r2SCAN gives Ge-site Fe (Fe_Ge) in rutile GeO₂ in P4₂/mnm (total magnetization (μB): 2 for q = 0, 3 for q = -1, metastable minimum for q = -1) (remark: a lower electronic state was found; this method missed its lab check) a transition level above valence band (0/-1) of 1.66 eV and a transition level below conduction band (0/-1) of 0.84 eV.

r2SCAN predicts that N on O's site in cubic Y2O3 in Ia-3 (net spin 1 μB at charge +4 and 2 μB at charge +3, in a metastable form at charge +3) (remark: it has rearranged away from the named sites; one charge is never the lowest (negative U); a lower electronic state was found; the host also self-traps holes; such energies were too low in their lab check) has a vertical emission energy if radiative (hole capture at charge +3) of 1.09 eV and a vertical photoionization energy (hole release from charge +4) of 3.10 eV.

optB88-vdW//rev-vdW-DF2 gives the reaction Hf(CH3O)(MeCp)2(NH2)* + H* → Hf(MeCp)2(NH2)* + CH3OH* on Hf/N-terminated HfN(100) (remark: this method puts whole depositions too far uphill) a reaction energy (each species adsorbed separately) of 1.99 eV.

PBEsol gives antisite disorder in Al2Ti in Cmmm (long-range order parameter -0.01, where 1 is ordered and 0 random, begun with parallel moments) (remark: relaxed without spin) a density of 3.52 g/cm³ and a volume change from the perfect crystal with as many sites (uncertain by 0.5 points or more) of 3.1 %.

HSE06 on r2SCAN geometries gives an O atom (bonded to 2 Ga and 1 Zn; 3.09 Å from the defect) at interstitial H (charge -1; as a hydroxyl; nearest metals Zn at 2.5 Å, Zn at 2.5 Å, Ga at 2.6 Å, Ga at 2.6 Å and Ga at 2.9 Å) in amorphous indium gallium zinc oxide with an atomic ratio of In:Ga:Zn = 1:2:1 (remark: such values missed their lab check; a learned potential made the glass; metals trap two of the electrons, and in HSE06 such forms are almost never as stable as charge +1; includes a lasting rearrangement of the glass) a quadrupole coupling C_Q of ¹⁷O of 6.30 MHz.

DD-r2SCAN gives Tc incorporated on the Zn sublattice in zincite (zinc(II) oxide) (net spin 3 μB at charge +2 and 4 μB at charge +1, in a metastable form at charge +2) (remark: such values missed their lab check) a vertical photoionization energy (electron release from charge +1) of 2.36 eV and a vertical emission energy if radiative (hole capture at charge +1) of 0.99 eV.

ωB97M-V/SMD//B3LYP-D4 gives Si-H bond oxidation by H₂O₂ in aqueous solution (Si cluster model Si(SiH₃)₃-H) (multistep oxidation, 1 extra explicit water, 1 M etchant) (remark: this method missed its lab check) a Gibbs energy of the reactant complex relative to the separated reactants (25 °C) of 28.4 kJ/mol, a Gibbs energy of the first transition state relative to the separated reactants (Si-O forms, 25 °C) of 141.4 kJ/mol, a Gibbs energy of the intermediate relative to the separated reactants (adduct, 25 °C) of 137.6 kJ/mol, a Gibbs energy of the second transition state relative to the separated reactants (H-O forms, Si-H breaks and O-O breaks, 25 °C) of 157.7 kJ/mol and a Gibbs energy of the product complex relative to the separated reactants (25 °C) of -378.8 kJ/mol.

BEEF-vdW on rev-vdW-DF2 geometries gives an ordered monolayer of the amine C8H19N (R-NH2 → RNH2*, R = octyl) on pristine (110) facet of Ta (2-molecule cell, 3.72 molecules/nm²) (remark: not checked against measurements) a reaction energy per molecule (from the uncoated surface and the gas, negative if favourable) of -1.23 eV and a work function of the uncoated surface of 5.01 eV.

LAK on r2SCAN geometries gives a Ga atom (bonded to 4 O; 3.19 Å from the defect) at interstitial H (charge -1; as H on metal; nearest metals In at 1.8 Å, Zn at 2.0 Å, In at 2.6 Å, Ga at 3.0 Å and Ga at 3.2 Å) in amorphous indium gallium zinc oxide with an atomic ratio of In:Ga:Zn = 4:1:1 (remark: such values missed their lab check; a learned potential made the glass; usually not the lowest form at this charge) a quadrupole coupling C_Q of ⁷¹Ga of 11.4 MHz.

optB86b-vdW on r2SCAN geometries gives the Fe interstitial (Feᵢ) in ZrN in Fm3̄m (remark: not checked against measurements) a solution energy (against bulk Fe) of 6.28 eV.

r2SCAN ΔSCF on r2SCAN+rVV10 geometries predicts that a C atom (in C6H14N; bonded to 3 H and C; one of 4 alike) of the adsorbed product of the step SiH3(NiPr2) → SiH3* + NiPr2* on p(2×2) asymmetric-dimer reconstruction of clean Ge(100) (at a coverage of 0.78/nm²) (remark: not checked against measurements; the product may have lower forms) has a core-level C 1s binding-energy shift (relative to C bonded to 3 H and C in gaseous SiH3(NiPr2)) of -1.08 eV, an initial-state part of the C 1s shift (relative to C bonded to 3 H and C in gaseous SiH3(NiPr2)) of 0.50 eV and a final-state (screening) part of the C 1s shift (relative to C bonded to 3 H and C in gaseous SiH3(NiPr2)) of -1.58 eV.

PBE0-D3(BJ)//ωB97X-D3(BJ) predicts that the gas-phase protolysis Si(CH3)(N(CH3)2)(NH2)2 + NH3 → Si(N(CH3)2)(NH2)3 + CH4 has a reaction enthalpy at 298 K of -66.7 kJ/mol.